Within DFT-r2SCAN, a Ge channel with an amorphous Si$_{0.7}$Ta$_{0.3}$O$_{2.15}$ dielectric (remark: a learned potential made the glass; this method failed its lab check) is found to have an insulator density of 3.648 g/cm³ and an insulator's optical permittivity of 2.543.
Within DFT-r2SCAN, amorphous Hf0.7Si0.3O1.45N0.36 on GaN (remark: a learned potential made the glass) is found to have an insulator density of 7.273 g/cm³ and an insulator's optical permittivity of 4.013.
Within DFT-r2SCAN, amorphous Y0.6Mg0.4O1.3 on 4H-SiC (remark: a learned potential made the glass) is found to have an insulator density of 4.357 g/cm³ and an insulator's optical permittivity of 3.510.
a 4H-SiC channel with an amorphous Ga$_{0.7}$Ba$_{0.3}$O$_{1.35}$ dielectric was studied in DFT-r2SCAN (remark: a learned potential made the glass), where its insulator density equals 4.958 g/cm³ and its insulator's optical permittivity equals 3.205.
Within DFT-r2SCAN, a 4H-SiC channel with an amorphous Si$_{0.9}$Al$_{0.1}$O$_{0.43}$N$_{1.01}$ dielectric (remark: a learned potential made the glass) is found to have an insulator density of 2.609 g/cm³ and an insulator's optical permittivity of 3.268.
amorphous Ta1O1.52N0.65 on monolayer WS2 was studied in DFT-r2SCAN (remark: a learned potential made the glass; this method failed its lab check), where its insulator density equals 7.720 g/cm³ and its insulator's optical permittivity equals 5.346.
Within DFT-r2SCAN, amorphous Nd0.6Hf0.4O1.7 on GaN (remark: a learned potential made the glass) is found to have an insulator density of 7.601 g/cm³ and an insulator's optical permittivity of 4.063.
Within DFT-r2SCAN, a GaN channel with an amorphous MgO$_{0.86}$N$_{0.1}$ dielectric (remark: a learned potential made the glass) is found to have an insulator density of 2.930 g/cm³ and an insulator's optical permittivity of 3.139.
a GaN channel with an amorphous Y$_{0.9}$Ca$_{0.1}$O$_{1.45}$ dielectric was studied in DFT-r2SCAN (remark: a learned potential made the glass), where its insulator density equals 4.657 g/cm³ and its insulator's optical permittivity equals 3.664.
Within DFT-r2SCAN, a 4H-SiC channel with an amorphous SiTiO$_{4}$ dielectric (remark: a learned potential made the glass) is found to have an insulator density of 2.429 g/cm³ and an insulator's optical permittivity of 2.849.
Within DFT-r2SCAN, a GaN channel with an amorphous Zr$_{0.6}$Y$_{0.4}$O$_{1.8}$ dielectric (remark: a learned potential made the glass) is found to have an insulator density of 5.144 g/cm³ and an insulator's optical permittivity of 4.191.
Within DFT-r2SCAN, a MoS$_{2}$ monolayer channel with an amorphous Si$_{x}$Ti$_{1-x}$O$_{2}$ (x = 0.7) dielectric (remark: a learned potential made the glass; this method failed its lab check) is found to have an insulator density of 2.359 g/cm³ and an insulator's optical permittivity of 2.533.